Computed values

When Ta on Ir's site at the top of the slip by 1/6[11-2] on (111) in Ir in Fm-3m, cubic is calculated with r2SCAN meta-GGA (remark: not checked against measurements), the E_seg at the site nearest the fault plane, negative for binding is -0.052 eV, the E_seg at the most stable site near the fault, negative for binding is -0.196 eV and the change in fault energy per 1% of sites, estimated for a dilute random solid solution is -10.1 mJ/m².

We ran PBEsol on r2SCAN geometries on Ga on Rh's site at the coherent twin boundary on (111) in Rh in Fm-3m, cubic (remark: not checked against measurements) and found that its E_seg at the site nearest the fault plane, negative for binding is -0.076 eV and its E_seg at the most stable site near the fault, negative for binding is -0.056 eV.

We ran RPBE on r2SCAN geometries on interstitial B at the I2 stacking fault on (0001) in Hf in P63/mmc (remark: not checked against measurements) and found that its minimum segregation energy over the fault sites (E_seg < 0 when bound) is -0.454 eV.

We ran HSE06 on r2SCAN geometries on Te on As's site at the coherent twin boundary on (111) in InAs in F-43m, cubic (rotation-type twin, total supercell charge +1) (remark: not checked against measurements) and found that its dopant segregation energy at the site closest to the fault plane, taken from the side of the polar fault with the lower dopant energy, negative values meaning segregation is favored is -0.010 eV.

When Mg substituting for one Mo atom at a depth of 1.4 Å in Mo(100) is calculated with RPBE on rescaled rev-vdW-DF2 geometries (remark: the same calculation in rev-vdW-DF2 missed its lab check on pure metals; reference state: run without spin, though it may be magnetic), the segregation energy E_seg with respect to the same type of site at a depth of 4.6 Å (negative if this site is favoured) is -0.19 eV.

We ran PBEsol on r2SCAN geometries on Ge on Ga's site at the intrinsic stacking fault on (111) in GaN in F-43m, cubic (net charge +1 e) (remark: not checked against measurements) and found that its dopant segregation energy at the site closest to the fault plane, taken from the side of the polar fault with the lower dopant energy, negative values meaning segregation is favored is 0.085 eV and its dopant segregation energy at the most favorable site near the fault, taken from the side of the polar fault with the lower dopant energy, negative values meaning segregation is favored is 0.008 eV.

When Ag on Cu's site at the coherent twin boundary on (111) in Cu in Fm-3m, cubic is calculated with RPBE on r2SCAN geometries (remark: not checked against measurements), the E_seg at the site nearest the fault plane, negative for binding is -0.009 eV.

When Zn on Ru's site at the coherent twin boundary on (10-12) in Ru in P63/mmc is calculated with PBEsol on r2SCAN geometries (remark: not checked against measurements; the reference site may not be converged), the segregation energy E_seg at the fault-plane site with the smaller atomic volume, negative if segregation is favourable is -0.478 eV.

When Ge on Ni's site at the antiphase boundary on (112) in NiAl in Pm-3m, cubic (rigid-body shift (1/2)[11-1]) is calculated with RPBE on r2SCAN geometries (remark: not checked against measurements; may be too low, as whole planes slid), the E_seg at the site nearest the fault plane, negative for binding is -0.970 eV.

When Se on Ge's site at the extrinsic stacking fault on (111) in Ge in Fd-3m, cubic (net charge 0 e) is calculated with r2SCAN (VASP) (remark: not checked against measurements; the reference site may not be converged), the E_seg at the site nearest the fault plane, negative for binding is -0.170 eV and the change in fault energy per 1% of sites, estimated for a dilute random solid solution is -12.5 mJ/m².

We ran r2SCAN+rVV10 on rescaled rev-vdW-DF2 geometries on substitutional Ti at a top-layer Si site of Co/Si-terminated CoSi(100) (remark: the same calculation in rev-vdW-DF2 missed its lab check on pure metals; the slab may have a lower magnetic state) and found that its segregation energy E_seg with respect to the same type of site at a depth of 4.4 Å (negative if this site is favoured) is -0.06 eV.

We ran r2SCAN meta-GGA on Si on Mo's site at the stacking fault on (110) in MoSi2 in I4/mmm (with a shift of 1/4[1-11]) (remark: not checked against measurements; the reference site may not be converged) and found that its E_seg at the site nearest the fault plane, negative for binding is -0.625 eV.

We ran PBEsol on rescaled r2SCAN geometries (VASP) on Mg on Al's site at the coherent twin boundary on (111) in Al3Sc in Pm-3m (a mirror twin) (remark: not checked against measurements; the reference site may not be converged) and found that its E_seg at the site nearest the fault plane, negative for binding is 0.021 eV and its E_seg at the most stable site near the fault, negative for binding is 0.010 eV.

We ran RPBE on r2SCAN geometries on Rh on Re's site at the I2 stacking fault on (0001) in Re in P6_3/mmc, hexagonal (remark: not checked against measurements) and found that its E_seg at the site nearest the fault plane, negative for binding is 0.193 eV and its E_seg at the most stable site near the fault, negative for binding is -0.010 eV.

When Na on Zn's site at the inversion domain boundary of the type IDB* on (10-10) in ZnO in P6_3mc, hexagonal (net charge -1 e) is calculated with HSE06 on r2SCAN geometries (remark: not checked against measurements), the E_seg at the site nearest the fault plane, negative for binding is -0.087 eV.

When Sc on In's site at the intrinsic stacking fault on (111) in InSb in F-43m, cubic (net charge 0 e) is calculated with PBEsol on rescaled r2SCAN geometries (VASP) (remark: not checked against measurements), the E_seg at the site nearest the fault plane, negative for binding is -0.080 eV.

When interstitial H at the intrinsic stacking fault on (111) in SiC in F-43m, cubic (net charge +1 e) is calculated with PBEsol on rescaled r2SCAN geometries (VASP) (remark: not checked against measurements; uncertain by about 0.01 eV from the potential step across the fault), the minimum segregation energy over sites in the planar fault, for the side of the polar fault on which the defect has the lower energy, negative if bound to the fault is 0.031 eV and the dopant segregation energy at the most favorable site near the fault, taken from the side of the polar fault with the lower dopant energy, negative values meaning segregation is favored is 0.002 eV.

When Mg on Ag's site at the intrinsic stacking fault on (111) in Ag in Fm-3m, cubic is calculated with r2SCAN (VASP) (remark: not checked against measurements), the E_seg at the site nearest the fault plane, negative for binding is -0.011 eV.

When S on P's site at the antiphase boundary on (110) in InP in F-43m (after sliding sideways from the ideal structure, charge +1) is calculated with r2SCAN meta-GGA (remark: not checked against measurements), the E_seg at the site nearest the fault plane, negative for binding is 0.614 eV and the E_seg at the most stable site near the fault, negative for binding is -0.060 eV.

When the MnP-type RhSi(011) slab in which one Rh atom 0.8 Å below the Si-terminated surface is replaced by P (off-site relaxation of P, indices for a cell with b < a < c) is calculated with RPBE on rescaled rev-vdW-DF2 geometries (remark: the same calculation in rev-vdW-DF2 missed its lab check on pure metals; metastable, as the impurity lies lower away from the site; reference state: a whole plane shifted sideways, so it may depend on the slab's size), the segregation energy E_seg with respect to the same type of site at a depth of 3.3 Å (negative if this site is favoured) is -1.00 eV.

We ran PBEsol on r2SCAN geometries on Mg on Nb's site at the top of the slip by 1/2[1-11] on (110) in Nb in Im-3m (remark: not checked against measurements) and found that its E_seg at the site nearest the fault plane, negative for binding is -0.092 eV.

When Sn on Ga's site at the antiphase boundary on (110) in GaP in F-43m, cubic (with an in-plane translation away from the ideal structure, q = +1) is calculated with HSE06 on r2SCAN geometries (VASP) (remark: not checked against measurements), the E_seg at the site nearest the fault plane, negative for binding is -0.324 eV.

When Si on B's site at the coherent twin boundary on (111) in BAs in F-43m (a rotation twin, charge +1) is calculated with PBEsol on rescaled r2SCAN geometries (VASP) (remark: not checked against measurements; uncertain by about 0.005 eV from the potential step across the fault), the dopant segregation energy at the site closest to the fault plane, taken from the side of the polar fault with the lower dopant energy, negative values meaning segregation is favored is -0.056 eV.

When Ge on N's site at the I1 stacking fault on (0001) in AlN in P6_3mc, hexagonal (net charge -1 e) is calculated with HSE06 on r2SCAN geometries (remark: not checked against measurements), the dopant segregation energy at the site closest to the fault plane, taken from the side of the polar fault with the lower dopant energy, negative values meaning segregation is favored is -0.224 eV.